RPBE on rescaled r2SCAN geometries run on Rh in Fm-3m, free-standing 1.76 nm thick (111) film, 8 atomic layers, with 8 N atoms/nm² adsorbed in an ordered layer on the top face, 300 K, current along [1-21] (remark: not checked against measurements; functionals differ widely on its moments) finished: ballistic conductance per unit width at E − EF = -0.2 eV = 36.5 G₀/nm, ballistic conductance per unit width at E − EF = -0.1 eV = 36.8 G₀/nm, ballistic conductance per unit width at E − EF = +0.1 eV = 34.2 G₀/nm, ballistic conductance per unit width at E − EF = +0.2 eV = 33.3 G₀/nm
LAK on r2SCAN geometries run on amorphous InGaZnO4 with a low mass density of 5.24 g cm⁻³, Zn atom (bonded to 4 O; 3.91 Å from the defect) at interstitial H (charge -1; as H on metal; nearest metals In at 1.9 Å, In at 2.1 Å, Ga at 3.1 Å, Zn at 3.3 Å and Zn at 3.5 Å) (remark: such values missed their lab check; a learned potential made the glass; usually not the lowest form at this charge) finished: electric quadrupole interaction constant C_Q(⁶⁷Zn) = 23.2 MHz
r²SCAN run on amorphous In-Ga-Zn oxide (In:Ga:Zn = 3:1:2), In atom (bonded to 6 O; 2.62 Å from the defect) at interstitial H (charge -1; as H on metal; nearest metals Zn at 1.7 Å, Ga at 1.8 Å, In at 2.6 Å, Ga at 3.2 Å and Zn at 3.2 Å) (remark: not checked against measurements; a learned potential made the glass; usually not the lowest form at this charge; without the cell's charged background, about 0.2 eV higher per unit of positive charge; with the core hole its sign may differ) finished: In 1s BE shift (initial state only) vs. mean In BE of the defect-free film = 0.13 eV, change in the atom's initial-state In 1s binding energy on introducing the defect = -0.07 eV
r2SCAN+rVV10 run on freestanding AlN thin film with (10-10) orientation and 6 cation layers derived from the wurtzite structure (P63mc), 2×1 cell, with 1 NH3 taken up on each face per 31 Å² cell (remark: the same calculation in HSE06 missed its lab check; sensitive to the arrangement of H; the k-mesh can miss a band edge) finished: ionization energy (IE) from the bulk VBM to the mean vacuum level of the two faces = 4.51 eV
harmonic transition-state theory on rev-vdW-DF2 run on SiFI2* dissociation to SiFI* + I* on Si-terminated RhSi(011), a MnP-type structure indexed with b < a < c (remark: this method missed its lab check on barriers; no saddle was found on the path) finished: common logarithm of the rate constant of the back reaction in s⁻¹ per site, at 300 °C and unit coverages = 8.5
r2SCAN with HSE06 band edges run on ordered Sc0.125Al0.875N in Cm, nickel incorporated on the aluminum sublattice, an ordered alloy, on the 2a site with 4 N neighbours at a mean 1.91 Å (remark: less sure for a partly filled d or f shell; the carriers may be the host's own; a charge may not be stable; the host's gap may be too narrow; this method missed its lab check) finished: (2+/+) defect level above the top of the valence band = 0.40 eV, (2+/+) defect level below the bottom of the conduction band = 4.94 eV
RPBE run on MeNH2 adsorbed on bare Co(0001), coverage 1.19 per nm², intact (remark: the same calculation in r2SCAN+rVV10 missed its lab check) finished: adsorption energy (negative if bound) = -0.43 eV
PBEsol on r2SCAN geometries run on gold in Fm-3m, coherent twin boundary with (111) as the twin plane, under 2% tensile biaxial strain in the plane (remark: not checked against measurements) finished: fault energy per unit area = 36.5 mJ/m²
GGA-PBEsol run on cubic BAs in F-43m, Sn on B's site, charge +1 (remark: from a small supercell, whose images affect the defect strongly) finished: isotropic on-site force constant of Sn = 18.8 eV/Å²
dielectric-dependent range-separated hybrid r2SCAN run on an adatom of O on free-standing monolayer BiOCl (remark: the same atoms are lower as another defect; a charge between them is left out, and may be lower; such values missed their lab check) finished: (2+/0) defect level above the top of the valence band = 1.55 eV, (2+/0) defect level below the bottom of the conduction band = 3.38 eV, charge-state transition energy E(+2/0) on the absolute vacuum scale = -7.26 eV
r2SCAN+rVV10 run on SiMe3(NMe2) adsorbed on Si(100)-(2×1), with one NH2 and one H on each dimer, and every NH2 on the same side of the row, coverage 0.85 per nm², intact finished: substrate deformation energy E_def,sub = 0.01 eV, deformation energy of the adsorbate = 0.03 eV, adsorbate-surface interaction energy E_int at the adsorbed geometry = -0.58 eV, dispersion component of the adsorption energy from the nonlocal correlation functional = -0.38 eV
r2SCAN+SOC + Boltzmann transport with a constant mean free path run on L12 Pt3In in Pm-3m, r2SCAN structure (remark: the same calculation in r2SCAN missed its lab check) finished: apparent Hall density at T = 295 K based on the magnitude of the average RH = 2.08 ×10²² cm⁻³, μ_Hall/ℓ (T = 295 K, MFP ℓ in nm) = 2.47 cm²/Vs
HSE run on wurtzite gallium nitride in P6_3mc, technetium incorporated on the gallium sublattice, in its lowest form at each charge (remark: not checked against measurements) finished: ΔEf (q = 0) at a hydrostatic volume change ΔV/V0 = -1.5% = 71 meV, ΔEf (q = 0) at a hydrostatic volume change ΔV/V0 = +1.5% = -68 meV, strain-induced shift in formation energy under -2% in-plane biaxial strain on (001), charge state q = 0 = 193 meV, strain-induced shift in formation energy under +2% in-plane biaxial strain on (001), charge state q = 0 = -190 meV, ΔE_form (-1% strain, uniaxial stress ∥ [100], q = 0, most stable orientation) = 32 meV, ΔE_form (+1% strain, uniaxial stress ∥ [100], q = 0, most stable orientation) = -34 meV
scalar-relativistic r2SCAN run on isolated neutral Ag–Sb atom pair, lowest electronic state found, spin-unrestricted finished: ⟨S²⟩(R = 1.4 Å) = 2.01, ⟨S²⟩(R = 1.5 Å) = 2.01, ⟨S²⟩(R = 1.6 Å) = 2.01, ⟨S²⟩(R = 1.8 Å) = 2.01, ⟨S²⟩(R = 2 Å) = 2.01, ⟨S²⟩(R = 2.2 Å) = 2.01
ωB97X-D3(BJ) run on gaseous acnac⁻, singlet, anion of: the neutral radical of the 4-methylamino-3-penten-2-onato ligand finished: C–O bond length = 1.255 Å
r2SCAN + Boltzmann transport with a constant mean free path run on strontium triarsenide in C2/m, r2SCAN structure, axes c < b < a (remark: not checked against measurements; without dispersion, so weakly bound layers or chains may lie too far apart; its Fermi surface is small, so slight doping could change this greatly) finished: orbital MR (B ⊥ I, Bλ = 100 T nm, three-axis average) = 7.2 %, orbital MR (B ⊥ I, Bλ = 1000 T nm, three-axis average) = 260 %, three-axis-averaged longitudinal orbital magnetoresistance at Bλ = 100 T·nm = 3.1 %, three-axis-averaged longitudinal orbital magnetoresistance at Bλ = 1000 T·nm = 30 %
GGA-PBEsol run on anatase TiO2 co-doped with 1 Ga and 1 P on Ti sites per 16 formula units, lowest arrangement found, stress-free, space group P1, the ideal anatase cell's axes a ≤ b, single domain at 0 K and fixed strain (remark: the same calculation in r2SCAN+rVV10 missed its lab check; the cell is polar, so this may be a frozen ferroelectric's response) finished: avg. static dielectric constant κ = 41.7, εa(0) = 48.3, zero-frequency dielectric constant for E ∥ b = 52.8, static k value in the c direction = 24.0
HSE run on fully strained Al0.25Ga0.75N epilayer on GaN(0001), N atom (bonded to 1 Al at 1.89 Å and 3 Ga at 1.95 Å; 5.1 Å from the defect's centre; 4.2 Å into the Al0.25Ga0.75N from the interface at the N face (000-1) of GaN) at an N vacancy (charge 0; spin moment 1 μB; 0.9 Å into the GaN from the interface at the N face (000-1) of GaN) in a stack (remark: one small model of the interface; the alloy is an ordered stand-in) finished: q_N (IAO, ground state) = -0.91 e
RPBE//rev-vdW-DF2 run on the reaction NH3* + Cl* → NH2* + HCl* on Ni/Si-terminated NiSi(111) (remark: not checked against measurements) finished: ΔE_rxn (species adsorbed separately) = 1.33 eV
ωB97M-V with measured sublimation enthalpies and rev-vdW-DF2's formation energy of the solid run on reaction 21/10 [AlCl3]2(g) + TiI4(g) + 7/2 H2(g) → TiAl(s) + 14/5 AlCl2I(g) + 2/5 AlI3(g) + 7 HCl(g) (remark: this method missed its lab check) finished: ΔH_rxn(298 K) = 8.70 eV
r²SCAN run on amorphous InZnO_x (In/Zn = 1/2), Zn atom (bonded to 4 O; 2.53 Å from the defect) at interstitial H (charge -1; as H on metal; nearest metals Zn at 1.5 Å, In at 2.2 Å, Zn at 2.5 Å, In at 2.6 Å and Zn at 2.8 Å) (remark: not checked against measurements; a learned potential made the glass; usually not the lowest form at this charge; includes a lasting rearrangement of the glass; without the cell's charged background, about 0.2 eV higher per unit of positive charge; with the core hole its sign may differ) finished: Zn 1s BE shift (initial state only) vs. mean Zn BE of the defect-free film = 0.10 eV, change in the atom's initial-state Zn 1s binding energy on introducing the defect = -0.02 eV
rev-vdW-DF2 run on the reaction Ru(CH3C(CH2)CH3)Cl(CO)3* → RuCl(CO)3* + CH3C(CH2)CH3* on Al-terminated RuAl(100) (remark: this method puts whole depositions too far uphill) finished: ΔE_rxn (species adsorbed separately) = -0.69 eV
transition-state theory on optB88-vdW//r2SCAN+rVV10 run on a-SiO2 with an OH site density of 4.1 sites/nm², reaction O-[C5H13O2Si]* + HfCp(NMe2)3 → O-Hf(C5H5)(NMe2)2* + [C5H13O2Si]NMe2 (HfCp(NMe2)3 = (cyclopentadienyl)tris(dimethylamido)hafnium) at a full inhibitor layer of trimethoxy(propyl)silane (bound by Si(nPr)(OMe)3 + H* → SiC5H13O2* + CH4O; 2.8 per nm²), 1.45 nm² cell, gas at 10 Pa (remark: not checked against measurements; from a constrained structure, not a true saddle; one patch of a glass that a learned potential made; the slab has a lower form; with estimated vibrations) finished: log k (base 10, k in s⁻¹) for the surface reaction from the adsorbed state at 250 °C = -33.5
GGA-PBEsol run on perovskite CaTiO3, (001) film at +2% biaxial strain, space group Pmn21, pseudocubic axes a ≤ b (remark: not checked against measurements) finished: mean polar off-centring of titanium along the a axis = 0.100 Å, average b-axis polar displacement of titanium atoms = 0.100 Å, site-averaged Ti polar displacement δc = 0.000 Å